1. Hf2N (P-3m1): PBEsol (remark: without LO-TO splitting) highest zone-center phonon 519 cm⁻¹
2. HfZrS2Te2 (P3m1): optB88-vdW volume 27.5 Å³ per atom